DFT results

According to r2SCAN, ordered Cd$_{0.5}$Mg$_{0.5}$S (space group Pmn2$_1$, #31) (-1.2% uniaxial strain along [001]) has a distance from sulfur to the furthest atom in its first coordination sphere of 2.546 Å and an average lateral strain of 0.502 %. At the HSE06 level, AlBN2 (space group Pmc21) (+1% biaxial strain in the (001) plane, other dimensions held) shows a theoretical energy band gap of 5.43 eV. At the r2SCAN level, Ge$_2$Zr (space group Fddd, #70) shows a ρ of 7.239 g/cc, an average distance from each atom to its closest neighbor of 2.733 Å, a unit-cell parameter a of 5.264 Å, a lattice constant b of 8.993 Å, a c-axis length of 9.167 Å and a ⟨d⟩ from the Zr site to its 14 NNs of 3.075 Å. According to PET-OMAD-S (machine-learned potential), SrCa3Pt (space group Pm-3m) has a VRH shear modulus G of 16.96 GPa, a Young's modulus (Voigt–Reuss–Hill average) of 43.20 GPa, a C$_{11}$ of 70.19 GPa, a C$_{12}$ of 12.67 GPa, a C$_{44}$ of 11.73 GPa and a Hill-averaged Poisson ratio of 0.274. At the PBEsol level, Ag3CuPd2Sn2 (space group Amm2) shows a density of states within about 0.2 eV of the Fermi energy of 0.349 states/eV per atom, a VRH shear modulus G of 32.90 GPa, a Young's modulus (Voigt–Reuss–Hill average) of 90.99 GPa, a Hill-averaged Poisson ratio of 0.383, a longitudinal wave speed c$_L$ in a polycrystal of 4.062 km s⁻¹ and a v$_t$ (polycrystal) of 1.770 km s⁻¹. At the LDA level, AgCu$_3$MgSc (space group R3m, #160) shows a density of states within about 0.4 eV of the Fermi energy of 0.528 states/eV per atom. At the HSE06 level, MgSc3Ag2 (space group P4/mmm) shows a volume of 21.3 Å³/atom. At the HISS level, IrNiSi$_2$Zr (space group I-4m2, #119) (on the lattice of ZrCoNiSi2) shows a density of states within about 0.2 eV of the Fermi energy of 0.394 states/eV per atom.